DFT results

Formula & Space group & Case & Method & Remark & Result & experiment \\
\hline
monoclinic MnFe2PdNi2 & Cm & - & SevenNet-l3i5 (machine-learned potential) & without LO-TO splitting & top optical phonon 260 cm⁻¹ & - \\
rhombohedral LiBiO3 & R-3 & - & r2SCAN0 & - & calculated smallest direct gap 3.839 eV & LiBiO3 (Pccn): band gap = 1.63 eV \\
tetragonal MnCo7 & P4/mmm & (001) plane strained biaxially by +2.4% & DFT (PBE) & - & density of states within about 0.2 eV of the Fermi level 1.499 states/eV per atom; spin polarisation near the Fermi level -25.04 %; largest spin moment on one atom 1.891 μB & - \\
Rb3GaP2 & C2/c & on the lattice of K3GaP2 & DFT (PBE) & - & mean distance to the nearest neighbour 2.742 Å; mean distance from the Rb site to its first shell of neighbours 3.353 Å & - \\
tetragonal KCdSb & P4/nmm & uniaxial strain ∥ [110]: -1.5% & r2SCAN+SOC & - & volume 32.0 Å³ per atom & - \\
rhombohedral CdInAlO4 & R3m & uniaxial strain ∥ [0001]: +2% & revPBE+D3(BJ) & - & calculated band gap 0.93 eV & - \\
Zr2AlC MAX phase & - & uniaxial strain ∥ [0001]: -0.5% & DFT (PBEsol) & - & volume 17.0 Å³ per atom & - \\
triclinic YTaBr7F & P1 & - & r2SCANh & - & calculated smallest direct gap 2.481 eV & - \\
tetragonal InAl2P2As & I-4m2 & - & GFN1-xTB (tight binding) & - & bulk modulus 69 GPa & - \\
HfZrO4 & P-4m2 & -3% biaxial strain in the (001) plane & DFT (PBEsol) & - & calculated band gap 4.28 eV & - \\
trigonal Pd3P2S8 & P-3m1 & (0001) plane strained biaxially by -1.5% & PBE+D3(BJ) & - & hole mass (harmonic mean over directions) 1.141 m_e; energy relative to the unstrained cell 1.093 meV/atom; mean in-plane stress, positive in tension -0.479 GPa & - \\
SrCaO2 & R-3m & at 4 GPa & DFT (PBE) & - & elastic constant C33 199.0 GPa; elastic constant C44 73.29 GPa & - \\
rhombohedral Ta4Ge3 & R3m & - & DFT (PBE) & - & energy of formation 0.09 eV per atom & - \\
tetragonal ZrCoNiSi2 & I-4m2 & - & PW91 & - & density of states within about 0.2 eV of the Fermi level 0.698 states/eV per atom; spin polarisation near the Fermi level 11.08 %; largest spin moment on one atom 0.346 μB & - \\
Al4PAs2Sb & Cm & - & PBE+D3(BJ) & - & volume 23.6 Å³ per atom & - \\
C54 TiSi2 & - & (010) plane strained biaxially by -1.5% & optB86b-vdW & - & density of states within about 0.2 eV of the Fermi level 0.363 states/eV per atom & - \\